Simulation summary

Calculations on cubic InPd₂Y (space group Fm-3m) with r²SCAN yield a width of the hyperbolic range of photon energy of 0.00 eV, a chroma C* of 37, a lightness L* of 75, a redness a* of 9, a yellowness b* of 36 and a least plasma energy over polarisations of 5.91 eV.

Calculations on cubic HgGe₃Te₄ (space group Pm-3m) with r2SCAN+rVV10 yield a width of the hyperbolic range of photon energy of 0.00 eV, a chroma C* of 1, a lightness L* of 90, a redness a* of 1, a yellowness b* of 0.00 and a least plasma energy over polarisations of 2.13 eV.

With r²SCAN, we obtain for tetragonal RhSrGe₃ (space group I4mm) a width of the hyperbolic range of photon energy of 0.00 eV, a chroma C* of 13, a lightness L* of 75, a redness a* of 12, a yellowness b* of 4 and a least plasma energy over polarisations of 4.00 eV.

Calculations on hexagonal AlWSc₂C₂ (space group P6₃/mmc) with r²SCAN yield a width of the hyperbolic range of photon energy of 0.09 eV, a chroma C* of 4, a lightness L* of 76, a redness a* of -2, a yellowness b* of 4 and a least plasma energy over polarisations of 1.64 eV.